Ba₃Co₂RuO₉ in Cm, #8, at 600 K; r2SCAN+U; lattice thermal conductivity 2.3 W/(m K); isotopically pure lattice thermal conductivity 2.3 W/(m K); lattice thermal conductivity in 100 nm grains 2.0 W/(m K); lattice thermal diffusivity 0.78 mm²/s; isochoric heat capacity 2.94 MJ/(m³ K); heat capacity weighted anharmonic linewidth percent of frequency 4.4